First-principles data

- MgPbCSe [R3m]: LDA lowest Γ-point phonon frequency excluding acoustic modes (imaginary reported as negative) 75.42 1/cm
- IO2SbTh2 [P4mm, no. 99]: MACE-MPA-0 (machine-learned potential) lowest Γ-point phonon frequency excluding acoustic modes (imaginary reported as negative) 88.06 1/cm
- CN4Si2 [P21/m, no. 11]: PET-OMAD-S (machine-learned potential) lowest Γ-point phonon frequency excluding acoustic modes (imaginary reported as negative) 124.9 1/cm
- zirconium disulfide [Fm-3m, no. 225]: PBE lowest Γ-point phonon frequency excluding acoustic modes (imaginary reported as negative) 137.4 1/cm
- L10 FeNi [P4/mmm, no. 123], under biaxial strain of +2% in the (001) plane: EAM (force field) lowest Γ-point phonon frequency excluding acoustic modes (imaginary reported as negative) 398.1 1/cm
- Ge4PbSe2Te3 [Cm, no. 8]: PET-MAD-S 1.6 (machine-learned potential) lowest Γ-point phonon frequency excluding acoustic modes (imaginary reported as negative) 39.55 1/cm
- ScAl2GaO6 [R3]: PBEsol lowest Γ-point phonon frequency excluding acoustic modes (imaginary reported as negative) 194.2 1/cm
- Si7Sn [P-43m, no. 215], under biaxial strain of -1% in the (001) plane: GFN1-xTB (tight binding) lowest Γ-point phonon frequency excluding acoustic modes (imaginary reported as negative) 64.87 1/cm
- Al2AsP [P3m1, no. 156]: PBEsol lowest Γ-point phonon frequency excluding acoustic modes (imaginary reported as negative) 82.58 1/cm, mean electronic dielectric constant ε_∞ 8.952, zero-frequency electronic refractive index (directional average) 2.992
- gray antimony (Sb), under 1.5 GPa: PBEsol lowest Γ-point phonon frequency excluding acoustic modes (imaginary reported as negative) 84.75 1/cm
- NbO6TaZn [P42nm, no. 102]: PET-OMat-S (machine-learned potential) lowest Γ-point phonon frequency excluding acoustic modes (imaginary reported as negative) -51.82 1/cm
- IrNbRu5Ta [Pmm2, no. 25]: PET-OMat-S (machine-learned potential) lowest Γ-point phonon frequency excluding acoustic modes (imaginary reported as negative) 102.1 1/cm
- PbSi5 [P3m1, no. 156]: MACE-MPA-0 (machine-learned potential) lowest Γ-point phonon frequency excluding acoustic modes (imaginary reported as negative) 56.22 1/cm
- CoNiO6Ti2 [R3, no. 146]: MACE-MPA-0 (machine-learned potential) lowest Γ-point phonon frequency excluding acoustic modes (imaginary reported as negative) 129.5 1/cm
- BrCl2Na3 [I4/mmm, no. 139], under biaxial strain of +3% in the (110) plane: SevenNet-0 (machine-learned potential) lowest Γ-point phonon frequency excluding acoustic modes (imaginary reported as negative) 54.15 1/cm
- β′-AlNi2Ti: PBE lowest Γ-point phonon frequency excluding acoustic modes (imaginary reported as negative) 112.9 1/cm
- InPt2Sb [P21/m, no. 11]: PET-OMat-S (machine-learned potential) lowest Γ-point phonon frequency excluding acoustic modes (imaginary reported as negative) 40.83 1/cm
- D03 triiron aluminide, under 2.5 GPa: r2SCAN (remark: doubtful) lowest Γ-point phonon frequency excluding acoustic modes (imaginary reported as negative) 189.5 1/cm
- zirconia [P42/nmc, no. 137], uniaxial strain ε = +1.5% along [001]: PBEsol lowest Γ-point phonon frequency excluding acoustic modes (imaginary reported as negative) 104.3 1/cm
- In8PAs6Sb [Pmm2]: PET-OMAD-S (machine-learned potential) lowest Γ-point phonon frequency excluding acoustic modes (imaginary reported as negative) 43.94 1/cm
- cadmium chloride [R-3m, no. 166], with the lattice vectors of CdBr2: PBE+D3(BJ) lowest Γ-point phonon frequency excluding acoustic modes (imaginary reported as negative) 116.4 1/cm, mean electronic dielectric constant ε_∞ 3.122, zero-frequency electronic refractive index (directional average) 1.767, n_e − n_o -0.250 [measured: unstrained CdCl2 (R-3m): refractive index = 1.714 (at 589 nm, least principal value)]
- Be2CoCr [Fm-3m, no. 225]: MACE-MPA-0 (machine-learned potential) lowest Γ-point phonon frequency excluding acoustic modes (imaginary reported as negative) 164.3 1/cm
- B2CoFe [Amm2, no. 38]: SevenNet-l3i5 (machine-learned potential) lowest Γ-point phonon frequency excluding acoustic modes (imaginary reported as negative) 204.9 1/cm
- MoCrS4 [P-6m2], +2.4% biaxial strain in the (0001) plane, other dimensions held: SevenNet-0+D3(BJ) (machine-learned potential) lowest Γ-point phonon frequency excluding acoustic modes (imaginary reported as negative) 29.09 1/cm
- GaInPSb [Pmm2, no. 25], under biaxial strain of -1% in the (001) plane: PBEsol lowest Γ-point phonon frequency excluding acoustic modes (imaginary reported as negative) 45.75 1/cm
- Cl2KPPb2 [P-6m2, no. 187], under 2 GPa: PBEsol lowest Γ-point phonon frequency excluding acoustic modes (imaginary reported as negative) 47.11 1/cm
- NaNdS2 [R-3m, no. 166]: PET-OMat-S+D3(BJ) (machine-learned potential) lowest Γ-point phonon frequency excluding acoustic modes (imaginary reported as negative) 121.6 1/cm
- CrNTi [P3m1, no. 156]: PET-OMat-S (machine-learned potential) lowest Γ-point phonon frequency excluding acoustic modes (imaginary reported as negative) 192.8 1/cm
- 4H-germanium [P63/mmc, no. 194], under biaxial strain of +2% in the (0001) plane: Tersoff (force field) lowest Γ-point phonon frequency excluding acoustic modes (imaginary reported as negative) 72.44 1/cm
- Se4SnTa [P-6m2, no. 187]: rev-vdW-DF2 lowest Γ-point phonon frequency excluding acoustic modes (imaginary reported as negative) 12.77 1/cm
- Lu2GaAlO6 [Cm]: MACE-MPA-0 (machine-learned potential) lowest Γ-point phonon frequency excluding acoustic modes (imaginary reported as negative) 81.08 1/cm
- Al2NP [P-4m2, no. 115]: PBE lowest Γ-point phonon frequency excluding acoustic modes (imaginary reported as negative) 212.0 1/cm